Calculated properties

wurtzite cadmium selenide, Zr replacing Cd by r2SCAN+rVV10 with HSE06 band edges (remark: further charges may be stable) -> E(2+/+) - E_VBM 1.46 eV, E_CBM - E(2+/+) 0.12 eV
Ca2BiF in P21/c, Sm on Ca's site, site 4e at 0.36 0.51 0.22 by HSE06 (remark: 4f levels left out) -> E(+/0) - E_VBM 1.54 eV, donor ionization energy (+/0) 0.02 eV